DFT results

Task: estimate the HSE06 hybrid DFT result for Ce incorporated on the In site in glassy indium-gallium-zinc-oxygen (14.3 at.% In, 14.3 at.% Ga, 14.3 at.% Zn and 57.1 at.% O) (remark: this method missed its lab check; a learned potential made the glass).
Answer: standard deviation over sites of the vertical level above valence band (charge 0 to +1) 0.28 eV